Computed values

ZrCoH3 in Cmcm, (010) surface, 5.1 Å film
functional: PBEsol
slab thickness between the outermost nuclei: 4.114 Å
shortest interatomic distance: 1.536 Å

alpha-MgH2 in P42/mnm, (100) surface, 15.6 Å film
functional: PBEsol
slab thickness between the outermost nuclei: 15.47 Å
shortest interatomic distance: 1.883 Å

delafossite CuInO2 in R-3m, (10-10) surface, 5.7 Å film
functional: PBEsol
remark: doubtful
slab thickness between the outermost nuclei: 5.226 Å

SrHBr in P4/nmm, (100) slab, 10.5 Å film
functional: r2SCAN
slab thickness between the outermost nuclei: 8.724 Å
shortest interatomic distance: 2.398 Å

delta-TiH₂, (111) slab, 7.7 Å film
functional: PBE
slab thickness between the outermost nuclei: 6.864 Å
shortest interatomic distance: 1.908 Å

NaH in Fm-3m, (110) slab, 8.5 Å film
functional: PBE
slab thickness between the outermost nuclei: 6.680 Å
shortest interatomic distance: 2.300 Å

NiH in Fm-3m, (001) slab, 7.4 Å film
functional: PBE
slab thickness between the outermost nuclei: 5.905 Å
shortest interatomic distance: 1.785 Å

ZrGaH3 in Cmcm, (001) surface, 5.5 Å film
functional: PBEsol
slab thickness between the outermost nuclei: 4.669 Å
shortest interatomic distance: 1.977 Å